compound, space group, case, method, result
orthorhombic VTe2, "Pnnm, no. 58", -, HSE06, computed lowest direct bandgap 1.08 eV
cubic Hf3Pd4Ge, "Im-3m, no. 229", -, r2SCAN, V/N 18 Å3/atom
orthorhombic CuIn2GeO6, "Pnma, no. 62", -, r²SCAN+rVV10, V/N 11 Å3/atom
trigonal Hf3ZrCrFeAl6, "P3m1, no. 156", -, r2SCAN, magnetization M 0.1 Bohr magnetons per atom
MoSi3, P-1, -, r2SCAN, density ρ 4.97 g/cm³; decomposition energy ΔEd (compound minus competing phases) 134 meV atom⁻¹; energy of cohesion 5.13 eV atom⁻¹; DOS at the Fermi level 0.13 per eV per atom
LaNbS4, Pc, -, r²SCAN+rVV10, magnetization M 0.0 Bohr magnetons per atom
orthorhombic K3CrH7, "Fmm2, no. 42", -, HSE06, computed lowest direct bandgap 4.64 eV
tetragonal Ba4P2S, "I-42d, no. 122", -, r²SCAN+rVV10, G 22 GPa; modulus of elasticity 55 GPa
monoclinic ZnFeO(PO4), "C2/c, no. 15", -, r²SCAN+U, computed band gap Eg 2.3 eV
tetragonal NaBaTaReO6, "P4/nmm, no. 129", (101) face, r2SCAN, γ_surf 1.4 J/m^2
Cd3SeS2, Cmc21, -, r²SCAN+rVV10, density ρ 5.09 g/cm³; decomposition energy ΔEd (compound minus competing phases) 2 meV atom⁻¹; energy of cohesion 2.91 eV atom⁻¹
monoclinic TiV2O6, "P21/m, no. 11", -, r2SCAN, site magnetic moment (max.) 0.73 μ_B; Js 0.26 T; E(lowest non-FM order) − E(FM) 5 meV per magnetic atom
triclinic Ca5MgFe4(CO2)2(CO3)12, "P-1, no. 2", -, r²SCAN+U, enthalpy of formation -2.0 eV atom⁻¹
orthorhombic YZn4Ge2, "Cmc21, no. 36", -, r2SCAN, V/N 18 Å3/atom
rhombohedral Mg2ScTi3S8, "R-3m, no. 166", -, r2SCAN, compression modulus 79 GPa
MnCoB, Pnma, -, PBEsol, site magnetic moment (max.) 1.92 μ_B; Js 0.00 T; unsigned degree of spin polarisation at EF 0.00 %; E(lowest non-FM order) − E(FM) -78 meV per magnetic atom